clean (001) face of HfO2 in the monoclinic phase, surface Hf atom (bonded to 4 O, and to O of the adsorbate; 0.8 Å below the adsorbate-free surface's top heavy atom) beside reacted MeOH (split into CH3O (on Hf) and H (on O)), at a coverage of 0.95/nm² by r2SCAN+rVV10 (remark: the surface is metastable, as it has a lower form; other products may be lower) -> d_min(Hf–O) 1.93 Å, longest Hf–O bond length 2.25 Å, hafnium–oxygen bond distance to the adsorbate 1.95 Å